DFT results

Within r2SCAN+rVV10, BaGaAs [C2/m] is found to have an avg. Bader vol. (Ba) of 28.1 Å³, an avg. Bader vol. (Ga) of 22.5 Å³ and an avg. Bader vol. (As) of 34.1 Å³.
CaCr(CO3)2 [P-1] was studied in r2SCAN+U, where its main component Vzz of the EFG tensor at Ca equals -2.16 ×10²¹ V/m², its asymmetry parameter of the electric field gradient at Ca equals 0.68, its magnitude of the Ca quadrupole coupling constant equals 2.13 MHz, its highest ν_NQR(Ca) equals 0.433 MHz, its main component Vzz of the EFG tensor at Cr equals -4.25 ×10²¹ V/m² and its asymmetry parameter of the electric field gradient at Cr equals 0.11.
Y3Au3Sb4 [I-43d] was studied in HSE, where its computed smallest direct band-gap energy Eg,dir equals 1.11 eV, its computed E_gap with SO coupling equals 0.89 eV and its computed min. direct gap (incl. SOC) equals 0.98 eV.
Within r²SCAN, Ca2YPt2 [P4/mbm] is found to have a formation energy per atom of -0.94 eV per atom.
Within r2SCAN+rVV10, ordered Mg0.5Zn0.5Te [Cm] is found to have an energy separation between the two highest valence bands of 0.01 eV.
Within r²SCAN, Zn2SnO4 [Cmmm] is found to have a me* of 0.21 m0. In experiments on Zn2SnO4 (Fd-3m), the electron mass is 0.23 m_e.
CaY2CBi [P4/mmm] was studied in r²SCAN, where its avg. Bader vol. (Ca) equals 14.1 Å³, its avg. Bader vol. (Y) equals 17.8 Å³, its avg. Bader vol. (C) equals 21.3 Å³ and its avg. Bader vol. (Bi) equals 49.6 Å³.
Ca2CoScO6 [P21/c] was studied in r2SCAN+U, where its formation energy per atom equals -2.56 eV per atom.